We ran DFT-HSE06 on Ga on Hf's site next to interstitial H in HfZrO4 [Pc] (polar orthorhombic phase, Hf and Zr in alternate (001) planes, charge +1, spin 1/2, about C1 symmetry, nucleus: O with 2 Hf at 2.05 to 2.12 Å and 1 Zr at 2.16 Å, 4.86 Å from the atom with the most spin) (remark: a lower, rearranged state exists) and found that its ¹⁷O principal hyperfine coupling constant (smallest in magnitude) is 0.05 MHz, its oxygen-17 hyperfine interaction tensor eigenvalue with the middle absolute value is 0.19 MHz, its ¹⁷O HFC principal value Aii (greatest in magnitude) is -11.3 MHz and its core-polarisation term of the isotropic ¹⁷O HFCC is 3.13 MHz. We ran DFT-HSE06 on the (B_Mg + Ti_Mg) complex in MgO (charge +2, spin 1/2, about C1 symmetry, nucleus: O with 5 Mg at 2.09 to 2.14 Å and 1 Ti at 2.15 Å, 2.15 Å from the atom with the most spin) and found that its ¹⁷O principal hyperfine coupling constant (smallest in magnitude) is 3.41 MHz, its oxygen-17 hyperfine interaction tensor eigenvalue with the middle absolute value is 3.74 MHz, its ¹⁷O HFC principal value Aii (greatest in magnitude) is -3.89 MHz and its core-polarisation term of the isotropic ¹⁷O HFCC is 0.91 MHz. We ran DFT-HSE06 on Li on Ga's site next to a vacancy of O in β-Ga2O3 [C2/m] (charge -1, spin 1/2, on the O site with 3 Ga at a mean 1.91 Å and the Ga site with 6 O at a mean 2.00 Å, about C1 symmetry, nucleus: O with 4 Ga at 1.90 to 2.06 Å, 1.9 Å from the atom with the most spin) (remark: this charge is never the stable one) and found that its ¹⁷O principal hyperfine coupling constant (smallest in magnitude) is -31.8 MHz, its oxygen-17 hyperfine interaction tensor eigenvalue with the middle absolute value is -32.1 MHz, its ¹⁷O HFC principal value Aii (greatest in magnitude) is -56.2 MHz and its core-polarisation term of the isotropic ¹⁷O HFCC is 6.04 MHz. We ran DFT-HSE06 on the (Hf_Zr + N_O) complex in baddeleyite (O2Zr) (charge +2, spin 1/2, on the O site with 3 Zr at a mean 2.09 Å, about C1 symmetry, nucleus: O with 1 N at 1.38 Å and 3 Zr at 2.29 to 2.31 Å, 1.38 Å from the atom with the most spin) and found that its ¹⁷O principal hyperfine coupling constant (smallest in magnitude) is 7.94 MHz, its oxygen-17 hyperfine interaction tensor eigenvalue with the middle absolute value is 11.7 MHz, its ¹⁷O HFC principal value Aii (greatest in magnitude) is -59.9 MHz and its core-polarisation term of the isotropic ¹⁷O HFCC is 17.3 MHz. When the (Si_Hf + Ti_Hf) complex in monoclinic HfO2 [P21/c] (charge -1, spin 1/2, about C1 symmetry, nucleus: O with 1 Si at 1.65 Å, 1 Ti at 2.02 Å and 1 Hf at 2.08 Å, 2.02 Å from the atom with the most spin) is calculated with DFT-HSE06, the ¹⁷O principal hyperfine coupling constant (smallest in magnitude) is 0.36 MHz, the oxygen-17 hyperfine interaction tensor eigenvalue with the middle absolute value is 3.68 MHz, the ¹⁷O HFC principal value Aii (greatest in magnitude) is 4.08 MHz and the core-polarisation term of the isotropic ¹⁷O HFCC is -0.34 MHz. When the (C_O + Na_i) complex in low quartz (O2Si) (charge 0, spin 1/2, about C1 symmetry, nucleus: O with 2 Si at 1.60 Å, 2.79 Å from the atom with the most spin) is calculated with DFT-HSE06, the ¹⁷O principal hyperfine coupling constant (smallest in magnitude) is -1.24 MHz, the oxygen-17 hyperfine interaction tensor eigenvalue with the middle absolute value is -1.38 MHz, the ¹⁷O HFC principal value Aii (greatest in magnitude) is -10.9 MHz and the core-polarisation term of the isotropic ¹⁷O HFCC is 2.34 MHz. When the (N_O + Cu_i) complex in corundum (Al2O3) (charge +1, spin 1/2, about C1 symmetry, nucleus: O with 4 Al at 1.92 to 2.09 Å and 1 Cu at 2.04 Å, 2.04 Å from the atom with the most spin, mean of 2 alike) is calculated with DFT-HSE06, the ¹⁷O principal hyperfine coupling constant (smallest in magnitude) is -9.39 MHz, the oxygen-17 hyperfine interaction tensor eigenvalue with the middle absolute value is -9.50 MHz, the ¹⁷O HFC principal value Aii (greatest in magnitude) is -27.9 MHz and the core-polarisation term of the isotropic ¹⁷O HFCC is 4.26 MHz. When the (Y_Hf + V_O) complex in HfO4Si [I41/amd] (charge 0, spin 1/2, about Cs symmetry, nucleus: O with 1 Si at 1.63 Å and 2 Hf at 2.11 to 2.31 Å, 3.29 Å from the atom with the most spin, mean of 2 alike) is calculated with DFT-HSE06 (remark: this charge is never the stable one), the ¹⁷O principal hyperfine coupling constant (smallest in magnitude) is -2.19 MHz, the oxygen-17 hyperfine interaction tensor eigenvalue with the middle absolute value is -2.34 MHz, the ¹⁷O HFC principal value Aii (greatest in magnitude) is -7.24 MHz and the core-polarisation term of the isotropic ¹⁷O HFCC is 1.13 MHz. We ran DFT-HSE06 on Ir_Ti in rutile O2Ti [P42/mnm] (charge 0, spin 1/2, about C2h symmetry, nucleus: O with 3 Ti at 1.95 to 1.98 Å, 4.08 Å from the atom with the most spin, mean of 4 alike) and found that its ¹⁷O principal hyperfine coupling constant (smallest in magnitude) is 0.02 MHz, its oxygen-17 hyperfine interaction tensor eigenvalue with the middle absolute value is 0.05 MHz, its ¹⁷O HFC principal value Aii (greatest in magnitude) is -1.26 MHz and its core-polarisation term of the isotropic ¹⁷O HFCC is 0.25 MHz. We ran DFT-HSE06 on the (F_O + V_O) complex in hexagonal La2O3 [P-3m1] (charge -2, spin 3/2, on the O site with 6 La at a mean 2.73 Å and the O site with 4 La at a mean 2.39 Å, about Cs symmetry, nucleus: O with 4 La at 2.30 to 2.48 Å, 4.63 Å from the atom with the most spin) (remark: the ground state is unsure) and found that its ¹⁷O principal hyperfine coupling constant (smallest in magnitude) is 0.94 MHz, its oxygen-17 hyperfine interaction tensor eigenvalue with the middle absolute value is -1.68 MHz, its ¹⁷O HFC principal value Aii (greatest in magnitude) is -2.93 MHz and its core-polarisation term of the isotropic ¹⁷O HFCC is 1.46 MHz. We ran DFT-HSE06 on Re_Ga in GaInO4Zn [P2/m] (Ga and Zn ordered in rows, charge +2, spin 1, about Cs symmetry, nucleus: O with 1 Re at 1.96 Å and 3 In at 2.25 to 2.31 Å, 1.96 Å from the atom with the most spin) and found that its ¹⁷O principal hyperfine coupling constant (smallest in magnitude) is -6.51 MHz, its oxygen-17 hyperfine interaction tensor eigenvalue with the middle absolute value is 7.38 MHz, its ¹⁷O HFC principal value Aii (greatest in magnitude) is -7.85 MHz and its core-polarisation term of the isotropic ¹⁷O HFCC is 5.85 MHz. We ran DFT-HSE06 on the (Cu_Zn + Li_i) complex in OZn (charge +1, spin 1/2, about C1 symmetry, nucleus: O with 1 Cu at 1.89 Å and 3 Zn at 1.98 to 2.04 Å, 1.89 Å from the atom with the most spin) and found that its ¹⁷O principal hyperfine coupling constant (smallest in magnitude) is -10.5 MHz, its oxygen-17 hyperfine interaction tensor eigenvalue with the middle absolute value is -10.9 MHz, its ¹⁷O HFC principal value Aii (greatest in magnitude) is -50.3 MHz and its core-polarisation term of the isotropic ¹⁷O HFCC is 10.4 MHz. When the (Al_Si + H_i) complex in zircon (O4SiZr) (charge -1, spin 1/2, about C1 symmetry, nucleus: O with 1 Si at 1.61 Å and 2 Zr at 2.17 to 2.19 Å, 2.17 Å from the atom with the most spin) is calculated with DFT-HSE06 (remark: this charge is never the stable one), the ¹⁷O principal hyperfine coupling constant (smallest in magnitude) is 1.02 MHz, the oxygen-17 hyperfine interaction tensor eigenvalue with the middle absolute value is 7.01 MHz, the ¹⁷O HFC principal value Aii (greatest in magnitude) is 7.52 MHz and the core-polarisation term of the isotropic ¹⁷O HFCC is 0.80 MHz. When the (F_O + N_O) complex in rutile O2Sn [P42/mnm] (charge +1, spin 1/2, about C2v symmetry, nucleus: O with 3 Sn at 2.07 Å, 2.94 Å from the atom with the most spin, mean of 4 alike) is calculated with DFT-HSE06, the ¹⁷O principal hyperfine coupling constant (smallest in magnitude) is 1.21 MHz, the oxygen-17 hyperfine interaction tensor eigenvalue with the middle absolute value is 1.54 MHz, the ¹⁷O HFC principal value Aii (greatest in magnitude) is -3.29 MHz and the core-polarisation term of the isotropic ¹⁷O HFCC is 0.88 MHz. When the (Hf_In + F_i) complex in bixbyite In2O3 (charge +1, spin 1/2, on the In site with 6 O at a mean 2.19 Å, about C1 symmetry, nucleus: O with 1 Hf at 2.12 Å, 2 In at 2.13 to 2.34 Å and 1 F at 2.23 Å, with the most spin) is calculated with DFT-HSE06 (remark: a lower, rearranged state exists), the ¹⁷O principal hyperfine coupling constant (smallest in magnitude) is 73.0 MHz, the oxygen-17 hyperfine interaction tensor eigenvalue with the middle absolute value is 74.1 MHz, the ¹⁷O HFC principal value Aii (greatest in magnitude) is -309 MHz and the core-polarisation term of the isotropic ¹⁷O HFCC is 110 MHz. We ran DFT-HSE06 on Si_Y in cubic O3Y2 (charge 0, spin 1/2, on the Y site with 6 O at a mean 2.28 Å, about C1 symmetry, nucleus: O with 4 Y at 2.21 to 2.30 Å, 4.17 Å from the atom with the most spin) (remark: this charge is never the stable one) and found that its ¹⁷O principal hyperfine coupling constant (smallest in magnitude) is -11.1 MHz, its oxygen-17 hyperfine interaction tensor eigenvalue with the middle absolute value is -11.5 MHz, its ¹⁷O HFC principal value Aii (greatest in magnitude) is -18.7 MHz and its core-polarisation term of the isotropic ¹⁷O HFCC is 1.45 MHz. We ran DFT-HSE06 on Pd on Ti's site in tetragonal SrTiO3 [I4/mcm] (charge -1, spin 1/2, about C1 symmetry, nucleus: O with 1 Ti at 1.93 Å, 1 Pd at 2.00 Å and 4 Sr at 2.65 to 2.83 Å, 2.0 Å from the atom with the most spin) (remark: some of the distortion may be the host's own) and found that its ¹⁷O principal hyperfine coupling constant (smallest in magnitude) is -16.1 MHz, its oxygen-17 hyperfine interaction tensor eigenvalue with the middle absolute value is -16.2 MHz, its ¹⁷O HFC principal value Aii (greatest in magnitude) is -27.5 MHz and its core-polarisation term of the isotropic ¹⁷O HFCC is 2.42 MHz.